Within rev-vdW-DF2, the band of the O-H stretch of OH bonded to Hf and Si (one mode per cell) at the reacting site after the step O-H* + Hf(NEtMe)4 → O-Hf(NEtMe)3* + HNEtMe on α-cristobalite SiO2(101) with 4.9 single silanols per nm² (1.6 nm² cell) (remark: such values missed their lab check in r2SCAN+rVV10; the product may have lower forms) is found to have a harmonic frequency of 3609 cm^-1.
CaNiGe2 [Cmcm] (after r2SCAN structural relaxation, unit cell with c < a < b) was studied in r2SCAN + SOC + Boltzmann transport with a constant mean free path (remark: not checked against measurements), where its relative resistivity change in a transverse magnetic field (orbital effect, averaged over three axes, B times mean free path of 100 T nm) equals 2.0 %, its relative resistivity change in a transverse magnetic field (orbital effect, averaged over three axes, B times mean free path of 1000 T nm) equals 44 %, its orbital magnetoresistance with field parallel to current (average of three axes, B times mean free path = 100 T nm) equals 0.88 % and its orbital magnetoresistance with field parallel to current (average of three axes, B times mean free path = 1000 T nm) equals 14 %.